Computed values

TiRhCoTl [F-43m] | SevenNet-0 (machine-learned potential) | volume per atom 15.7 A^3/atom
TlAuSe [P4/nmm, #129] | rev-vdW-DF2 | enthalpy of formation -0.08 eV per atom
SnH₂Br₂ [C2/c, #15] | r2SCAN+D3(BJ)-ATM (remark: doubtful) | mh* (harmonic average over directions) 1.903 m_0
AcLaTl₂Te₃Se [C2/m, #12], (001) in-plane biaxial strain of +0.5% | PBEsol | electron band mass 0.67 m_0